With r2SCAN+rVV10, we obtain for an iodine-for-sulfur substitution (next to 3 Mo) in TaMoS₄ (space group P6̄m2) (1 in every 16 substituted) (remark: doubtful: it includes the strain energy of another functional's geometry) a substitutional energy of 1.27 eV. Calculations on a nitrogen-for-carbon substitution (site 2 of 4) in SnSi₅C₆ (space group R3) (1 in every 24 substituted) with PET-MAD-S 1.6 (machine-learned potential) yield a substitutional energy of -0.96 eV. Calculations on an indium-for-silicon substitution in γ-pentaniobium trisilicide (1 in every 12 substituted) with DFT-HSE06 (remark: doubtful: it includes the strain energy of another functional's geometry) yield a substitutional energy of 2.29 eV. Calculations on As substituting for N in Zr3GaN2 (space group P63/mmc) (1 in 12) with DFT-PBEsol yield a substitutional energy of 3.80 eV. Calculations on P substituting for Te in TaMo3Se7Te (space group P3m1) (1 in 4) with MS0 (remark: doubtful: it includes the strain energy of another functional's geometry) yield a substitutional energy of 0.77 eV. With DFT-PBEsol, we obtain for Ti substituting for Hf in Hf2Zn (space group I4/mmm) (1 in 18) a substitutional energy of 0.14 eV. Calculations on a barium-for-calcium substitution in cubic antiperovskite Ca₃GeO (space group Pm3̄m) (1 in every 21 substituted) with PET-OMat-S (machine-learned potential) yield a substitutional energy of 1.04 eV. Calculations on an arsenic-for-sulfur substitution (site 2 of 3) in Mg₂Cd₃S₃Te₂ (space group Cm) (1 in every 9 substituted) with DFT-r2SCAN yield a substitutional energy of 2.09 eV. Calculations on Co substituting for P in CuPN2 (space group I-42d) (1 in 8) with PET-OMat-S (machine-learned potential) yield a substitutional energy of 2.31 eV. With SevenNet-0 (machine-learned potential), we obtain for a chlorine-for-oxygen substitution in scandium monoxide (space group P6₃/mmc) (1 in every 18 substituted) a substitutional energy of 4.47 eV. Calculations on Hf substituting for Sc (3-fold site) in Sc3C2Sb (space group P63/mmc) (1 in 18) with DFT-PBEsol (remark: doubtful: the cells may differ in a second way, such as a distortion that only some of them made, so their differences needn't come from the stated change) yield a substitutional energy of -1.15 eV. Calculations on an iron-for-copper substitution in Ir₄CuAl₅ (space group P4/mmm) (1 in every 4 substituted) with DFT-r2SCAN (remark: doubtful) yield a substitutional energy of -0.22 eV. With r2SCAN+SOC, we obtain for W substituting for Mo (next to 2 Mo and 6 Ta) in Ta5Mo3 (space group Pmm2) (1 in 12) (remark: doubtful: it includes the strain energy of another functional's geometry) a substitutional energy of 0.21 eV. With PET-OMat-S (machine-learned potential), we obtain for an arsenic-for-phosphorus substitution in KNa₂Au₃P₂ (space group R3̄m) (1 in every 16 substituted) a substitutional energy of 0.07 eV. Calculations on Si substituting for Al (site 2 of 2) in InAlSb2 (space group R3m) (1 in 8) with PET-OMat-S+D3(BJ) (machine-learned potential) yield a substitutional energy of 1.08 eV. Calculations on Ga substituting for Al in Mg4Pt5Al (space group P4/mmm) (1 in 4) with BEEF-vdW (remark: doubtful: it includes the strain energy of another functional's geometry) yield a substitutional energy of 1.02 eV. With PET-OMat-S (machine-learned potential), we obtain for a germanium-for-gallium substitution in CrIrGa₂ (space group Fm3̄m) (1 in every 16 substituted) a substitutional energy of 0.66 eV. Calculations on a niobium-for-tantalum substitution in Ba₃Ta₂O₇ (space group I4/mmm) (1 in every 4 substituted) with DFT-r2SCAN yield a substitutional energy of 0.01 eV. Calculations on Ni substituting for Fe in Ta4FeP (space group P4/mcc) (1 in 4) with r2SCAN+rVV10 yield a substitutional energy of -0.92 eV. Calculations on an aluminum-for-boron substitution in nickel monoboride (space group C2/c) (1 in every 16 substituted) with DFT-PBEsol yield a substitutional energy of 1.69 eV. With PET-OMat-S (machine-learned potential), we obtain for a lead-for-mercury substitution (site 2 of 4) in Hg₄BiS₂Cl₅ (space group P2₁) (1 in every 8 substituted) a substitutional energy of -0.82 eV. With DFT-r2SCAN, we obtain for a gold-for-hafnium substitution in Hf₂Ge (space group I4/mcm) (1 in every 16 substituted) a substitutional energy of 2.14 eV. With DFT-HSE06, we obtain for Sb substituting for C in 3R beta-CuCNS (space group R3m) (1 in 8) a substitutional energy of 2.79 eV. With DFT-PBEsol, we obtain for a cadmium-for-tin substitution (site 1 of 8) in AuCuSn₂ (space group P3m1) (1 in every 24 substituted) (remark: doubtful) a substitutional energy of 0.25 eV.